Simulation summary

When the (0001) surface of Y2Th2UO10 (space group R-3m) (on: anion) is calculated with DFT-r2SCAN, the adsorption energy of H on an anion is -0.91 eV.

When the (010) surface of Ni7V16O48 (space group P-1) (on: anion) is calculated with r2SCAN+U, the adsorption energy of H on an anion is -2.72 eV.

We ran r2SCAN+U on the (100) surface of CaV3O7 (space group Pnma) and found that its adsorption energy of H on an anion is 0.22 eV.

When the (001) surface of SnV9O25 (space group P-1) (on: anion) is calculated with r2SCAN+U, the adsorption energy of H on an anion is -2.98 eV.

We ran r2SCAN+U on the (10-1) surface of CmTi2O6 (space group C2/m) (on: anion) and found that its adsorption energy of H on an anion is -1.88 eV.

We ran DFT-r2SCAN on the (001) surface of CeBiHf10O24 (space group P1) (on: anion) and found that its adsorption energy of H on an anion is -2.65 eV.

We ran DFT-r2SCAN on the (001) surface of RbTl3Ca8CoTa9NbSbO39 (space group P1) (on: anion) and found that its adsorption energy of H on an anion is -0.92 eV.

When the (120) surface of Ca7LaCr7SiO32 (space group I222) (on: anion) is calculated with r2SCAN+U, the adsorption energy of H on an anion is -2.88 eV.

We ran DFT-r2SCAN on the (100) surface of HfSnO4 (space group Cmmm) and found that its adsorption energy of H on an anion is -0.74 eV.

We ran DFT-r2SCAN on the (001) surface of PbHfO4 (space group P2_12_12) (on: anion) and found that its adsorption energy of H on an anion is -1.69 eV.

When the (11-20) surface of LiCa3RuO6 (space group R-3c) is calculated with DFT-r2SCAN, the adsorption energy of H on an anion is -0.86 eV.

When the (01-1) surface of Ba2CeBiO6 (space group P-1) (on: anion) is calculated with DFT-r2SCAN, the adsorption energy of H on an anion is -1.24 eV.

We ran r2SCAN+U on the (011) surface of CoVO4 (space group Cmcm) (on: anion) and found that its adsorption energy of H on an anion is -1.92 eV.

When the (001) surface of RbCa3FeTa3O13 (space group P2_1) (on: anion) is calculated with DFT-r2SCAN, the adsorption energy of H on an anion is -1.55 eV.

We ran DFT-r2SCAN on the (010) surface of NiSc5Nb6O24 (space group P2/c) and found that its adsorption energy of H on an anion is -2.34 eV.

When the (10-1) surface of Bi5Nb2O12 (space group C2/m) is calculated with DFT-r2SCAN, the adsorption energy of H on an anion is 0.12 eV.